{"formula": "In-Zn-O in the amorphous phase (In:Zn at. ratio 5:1)", "case": "In atom (bonded to 5 O; 2.62 Å from the defect) at an O vacancy holding two H (charge +2; as one H on metal and a hydroxyl; the missing O was bonded to 3 In; nearest metals In at 1.9 Å, In at 2.2 Å, In at 2.7 Å, In at 3.1 Å and In at 3.3 Å)", "xc": "r2SCAN", "remark": "not checked against measurements; a learned potential made the glass; without the cell's charged background, about 0.2 eV higher per unit of positive charge; with the core hole its sign may differ", "In 1s binding energy shift in the initial-state approximation, relative to the In mean in the pristine film [eV]": 0.00, "initial-state ΔBE(In 1s) vs. the same atom without the defect [eV]": 0.15}
{"formula": "amorphous indium gallium zinc oxide with an atomic ratio of In:Ga:Zn = 2:1:2", "case": "O atom (bonded to 2 In, 1 Ga and 1 Zn; 3.42 Å from the defect) at interstitial H (charge -1; as H on metal; nearest metals Zn at 1.6 Å, In at 1.9 Å, Ga at 3.4 Å, Zn at 3.5 Å and Zn at 3.5 Å)", "xc": "LAK on r2SCAN geometries", "remark": "such values missed their lab check; a learned potential made the glass; usually not the lowest form at this charge; the sign means little, as η is near 1", "¹⁷O quadrupole coupling C_Q (eQV_zz/h) [MHz]": -1.84}
{"formula": "cubic GaSb", "case": "vacancy on the Ga sublattice neighboring a vacancy on the Sb sublattice, charge -2, atom: Ga with 3 Sb at 2.61 to 2.62 Å, 3.2 Å from the defect", "xc": "r2SCAN", "net Bader charge on Ga in the ground state [e]": 0.31, "Ga Bader charge variation ΔQ with respect to the perfect lattice [e]": 0.00}
{"formula": "3C-SiC", "sg": "F-43m", "case": "Rh on Si's site, 3C polytype, charge -1, spin 1, about Cs symmetry, nucleus: C with 3 Si at 1.84 to 1.87 Å and 1 Rh at 2.02 Å, 2.02 Å from the atom with the most spin, mean of 2 alike", "xc": "DD-PBE0 on HSE06 geometries", "remark": "the ground state is unsure", "¹³C Fermi contact term a [MHz]": 1.19, "b(¹³C) (where A∥ = a + 2b) [MHz]": 4.38, "atomic spin population (Voronoi partitioning) [electrons]": 0.112}
{"formula": "amorphous In-Zn oxide (In:Zn = 1:2)", "case": "O atom (bonded to 1 In and 3 Zn; 3.22 Å from the defect) at an O vacancy holding two H (charge +2; as one H on metal and a hydroxyl; the missing O was bonded to 2 In and 1 Zn; nearest metals Zn at 1.9 Å, In at 2.0 Å, In at 2.0 Å, In at 3.2 Å and Zn at 3.9 Å)", "xc": "LAK on r2SCAN geometries", "remark": "such values missed their lab check; a learned potential made the glass", "¹⁷O quadrupole coupling C_Q (eQV_zz/h) [MHz]": -3.11}
{"formula": "oxidation of the Si–Ge bond in SiGe (modeled as a Si(OH)₃-GeH₃ cluster) by H₂O₂ together with F⁻ in aqueous solution", "case": "3 more H2O in the explicit shell, preassociated etchant at 1 mol/L, alternative to the lowest route, oxidation via several elementary steps", "xc": "ωB97M-V/C-PCM//B3LYP-D4", "remark": "this method missed its lab check; ωB97M-V's barriers for Ge and SiGe are far above those from measured etch rates", "Gibbs free energy barrier at 25 °C (largest rise from the reactants or any preceding minimum) [kJ/mol]": 61.8}
{"formula": "the reaction AlH(CH3)2* → AlH(CH3)* + CH3* on Al-terminated Al3Ta(110) precovered with 8.6 CH3O per nm²", "case": "1.4 nm² cell", "xc": "rev-vdW-DF2", "remark": "this method missed its lab check on clean surfaces' barriers; the surface itself rearranges; the layer rearranges into a lower form than its reference; an adsorbed state may be short-lived; the layer rearranges into a higher form than its reference, and a lower one may exist; the layer has a lower arrangement that the search missed; only an estimate, as no saddle converged", "activation energy of the reverse reaction from the separately adsorbed products [eV]": 1.08}
{"formula": "h-BN", "sg": "P63/mmc", "case": "O on N's site, net spin 0 μB at charge +1 and 1 μB at charge 0", "expt.": "BN (h-BN, P63/mmc): defect level below the conduction band = 0.6 eV (for O, donor, O on N site)", "xc": "r2SCAN", "remark": "this method missed its lab check", "ε(+1/0) − Ev [eV]": 4.16, "Ec − ε(+1/0) [eV]": 0.63}
{"formula": "clean (101̄0)-oriented InN surface", "case": "reaction GeH4(g) → GeH3* + H* (dissociative adsorption; GeH3 goes to the N atom and H to the In atom) at two top atoms that face each other across a trough (bare In and bare N), cell cross-section 1.61 nm² parallel to the surface", "xc": "r2SCAN+rVV10", "remark": "this method missed its lab check on barriers", "barrier height referenced to the adsorbed state [eV]": 0.18, "ΔETS with reactants at infinite separation as reference [eV]": -0.27, "backward reaction barrier [eV]": 1.25, "overall barrier height, largest energy difference between any state and a later, higher one [eV]": 0.18}
{"formula": "the reaction Co(acac)3* → Co(acac)2* + acac* on Co/Si-terminated CoSi(100) precovered with 2.6 CH3 per nm²", "case": "1.56 nm² cell, acac: acetylacetonate", "xc": "optB88-vdW//rev-vdW-DF2", "remark": "the same calculation in rev-vdW-DF2 missed its lab check on clean surfaces' barriers; the surface itself rearranges; DFT didn't follow the whole path; an earlier saddle may be higher", "activation energy from the adsorbed reactant [eV]": 1.16}
{"formula": "wurtzite GaN", "sg": "P6₃mc", "case": "Mn substituting for Ga neighboring Sn substituting for Ga, total magnetic moment 3 μB for q = +2 and 4 μB for q = +1", "xc": "r2SCAN", "remark": "the pair isn't bound at some charges", "mass-weighted atomic displacement between the relaxed +2 and +1 charge states [amu^½ Å]": 1.45, "max. atomic displacement, +2/+1 [Å]": 0.14}
{"formula": "InGaZnO₄", "sg": "P2/m", "case": "Li substituting for Zn neighboring Li substituting for Zn, cation-ordered structure, total magnetic moment 1 μB for q = -1 and 0 μB for q = -2", "xc": "DD-r2SCAN + one-dimensional multiphonon theory with HSE06 coupling", "remark": "the pair isn't bound at some charges; from an extrapolated curve; other routes probably dominate; such values missed their lab check badly, and real capture can be far faster", "σp(T = 300 K) for direct multiphonon capture of a hole at a defect of charge -2 [cm²]": 8.7e-16}
{"formula": "HfZrO₄", "sg": "Pc", "case": "Al substituting for Zr neighboring H at an interstitial site, polar orthorhombic phase, Hf and Zr in alternate (001) planes, charge -1, spin 1/2, about C1 symmetry, nucleus: O with 2 Zr at 2.11 to 2.30 Å and 2 Hf at 2.13 to 2.17 Å, 2.3 Å from the atom with the most spin", "xc": "HSE06", "remark": "this charge is never the stable one", "isotropic hyperfine interaction with the oxygen-17 nucleus [MHz]": -7.12, "anisotropic ¹⁷O hyperfine coupling constant b (A∥ = a + 2b) [MHz]": -6.09, "¹⁷O quadrupole coupling constant [MHz]": -1.03, "nuclear quadrupole coupling asymmetry η": 0.85, "atomic spin population (Voronoi partitioning) [electrons]": 0.078, "atomic s spin population ρs (PAW sphere) [electrons]": 0.001}
{"formula": "diamond-cubic Ge", "sg": "Fd-3m", "case": "interstitial Mn, at the measured lattice, charge +1, spin 2, about C3v symmetry", "xc": "r2SCAN on HSE06 geometries", "spin population summed over all Ge atoms [electrons]": 0.17, "spin population summed over all Mn atoms [electrons]": 3.83}
{"formula": "amorphous Si₂N₂O surface with 1.7 NH₂/nm², 3.4 OH/nm² and 3.4 NH/nm²", "case": "etch step (*NH)2(*O)SiF + HF(g) → (*NH)2SiF2 + *OH (HF breaking the Si-O back bond, with a neighbouring group of the surface as the proton's relay), site: Si, initial bonds (Å): F 1.59, O 1.64, N 1.69, N 1.71, bond broken: 1.64 Å, cell area: 1.18 nm²", "xc": "HSE06-D3(BJ)//r2SCAN+rVV10", "remark": "not checked against measurements; one patch of a glass that a learned potential made; one site of one small amorphous model; the surface is metastable, as it has a lower form", "E_ads = E(surface + reactant) − E(surface) − E(reactant) [eV]": -0.91, "reaction energy at the most favourable site found (product relative to separated reactants) [eV]": -0.71}
{"formula": "elementary step NH₃(ads) → NH₂(ads) + H(ads) on Mo(110) at a toluene precoverage of 1.1 nm⁻²", "case": "1.75 nm² of surface per periodic cell", "xc": "RPBE//rev-vdW-DF2", "remark": "not checked against measurements", "reaction energy E_rxn, non-interacting separate adsorbates [eV]": -0.78}